{"formula": "aqueous-phase scission of the germanium–oxygen bond in Ge(OH)3-OGe(OH)3 (a molecular model for GeO2) by HF", "case": "microsolvated by 2 extra waters, 1 mol/L etchant, associative route", "xc": "r²SCAN-D4/SMD//B3LYP-D4", "remark": "this method missed its lab check", "Gibbs energy of the reactant complex relative to the separated reactants (25 °C) [kJ/mol]": 2.2, "Gibbs energy of the first transition state relative to the separated reactants (Ge-F forms and H transfer, 25 °C) [kJ/mol]": 27.9, "Gibbs energy of the first intermediate relative to the separated reactants (adduct, 25 °C) [kJ/mol]": 10.4, "Gibbs energy of the second intermediate relative to the separated reactants (adduct, 25 °C) [kJ/mol]": 3.6, "Gibbs energy of the product complex relative to the separated reactants (25 °C) [kJ/mol]": 6.6}
{"formula": "Au", "sg": "Fm-3m", "case": "free-standing (111) slab, 1.19 nm thick,, 5 atomic planes, ordered array of 6.8 O adatoms per nm² on the upper surface, at 300 K, current flow in the [10-1] direction", "xc": "PBEsol + non-self-consistent spin-orbit coupling on rescaled r²SCAN geometries", "remark": "not checked against measurements; partly reconstructed from the ideal cut", "ballistic conductance per width [G₀/nm]": 8.71, "ballistic conductance per cross-sectional area [×10¹⁵ S/m²]": 0.573, "ratio to the bulk's ballistic conductance per area": 0.625, "ratio to the bulk's conductivity (at the same constant relaxation time)": 0.464, "ratio to the clean film's ballistic conductance (along the same crystal direction)": 0.604}
{"formula": "indium arsenide (InAs)", "sg": "F-43m", "case": "under [111] uniaxial compressive stress", "xc": "r2SCAN", "Young's modulus (at small strain) [GPa]": 94}
{"formula": "bare GaN(10-10) surface", "case": "ordered monolayer of the thiol C11H22S (R-SH → RS* + H*, R = undec-10-enyl, H* on a surface anion), molecules packed at 2.43 per nm², 2 to a cell", "xc": "BEEF-vdW on rev-vdW-DF2 geometries", "remark": "this kind of calculation missed its lab check; such changes were mostly too negative", "change in work function on coating (the step in the vacuum level, with no band bending) [eV]": -0.60}
{"formula": "Nb_Mo defect 5.0 Å beneath the Si-terminated surface of tetragonal MoSi2(112)", "xc": "rev-vdW-DF2", "remark": "this method missed its lab check on pure metals", "substitution energy (Nb taken from solid Nb, Mo returned to solid Mo) [eV]": 0.24}
{"formula": "initially clean TiN(100) surface with O added to a coverage of 8.4 × 10¹⁴ cm⁻²", "case": "recoil ejection of TiO from the surface, 13.85 eV outward normal kick, whole TiO moiety with shared ligands, anchored by 5 Ti-N and 1 O-Ti bonds, Ti 1.80 Å below the highest atom, 0.71 nm² cell, 0 K, 1 trajectory", "xc": "r²SCAN molecular dynamics", "largest displacement in the slab (as the TiO comes clear) [Å]": 0.40}
{"formula": "amorphous Al2O3 on bixbyite In2O3(001)", "case": "Al atom (bonded to 3 O at 1.74 to 1.81 Å and 1 Al at 2.69 Å; 1.5 Å from the defect's centre; 0.9 Å into the amorphous Al2O3 from the interface) at an O vacancy (charge 0; 1.9 Å into the amorphous Al2O3 from the interface) in a stack", "xc": "PBEsol ΔSCF on HSE06 geometries", "remark": "atoms' shifts narrowly missed their lab check; one small model of the interface; the frozen core made Al's shifts 12% off in test molecules", "core-level Al 2p binding-energy shift (relative to the mean line inside the amorphous Al2O3 without the defect) [eV]": -1.69, "initial-state part of the Al 2p shift (relative to the mean line inside the amorphous Al2O3 without the defect) [eV]": -0.83, "final-state (screening) part of the Al 2p shift (relative to the mean line inside the amorphous Al2O3 without the defect) [eV]": -0.86}
{"formula": "reaction of RuCl2(CO)3 with CH3OH to form Ru(CH3O)Cl(CO)3 and HCl in the gas phase", "xc": "transition-state theory with Eckart tunneling on ωB97M-V//ωB97X-D3(BJ) (ωB97X-V for some structures)", "remark": "this method missed its lab check on rates; the pair may be trapped as a complex", "log10 of the rate constant in cm³ molecule⁻¹ s⁻¹ (100 °C, high-pressure limit)": -18.4, "log10 of the rate constant in cm³ molecule⁻¹ s⁻¹ (200 °C, high-pressure limit)": -17.0, "log10 of the rate constant in cm³ molecule⁻¹ s⁻¹ (300 °C, high-pressure limit)": -16.3, "log10 of the rate constant in cm³ molecule⁻¹ s⁻¹ (400 °C, high-pressure limit)": -15.9}